Computed values

We ran PBEsol on r²SCAN geometries on substitutional Ca (CaAl) in cubic aluminum (Al) (space group Fm-3m, No. 225) (remark: not checked against measurements) and found that its E_sol(Ca) vs. bulk Ca is 0.31 eV.